Computed values

Formula  Case  Method  Remark  Shortest Cu–Cu bond length [Å]  d<sub>max</sub>(Cu–Cu) [Å]  Substrate–adsorbate bond distance d(Cu–Al) [Å]
adsorbate-free Cu (111) facet  surface Cu atom (bonded to 9 Cu, and to Al of the adsorbate; level with the adsorbate-free surface's top heavy atom; one of 2 alike) beside the adsorbed product of the step AlCl3 → AlCl2* + Cl*, surface coverage 1.14 nm⁻²  r²SCAN+rVV10  the product may have lower forms  2.46  2.57  2.42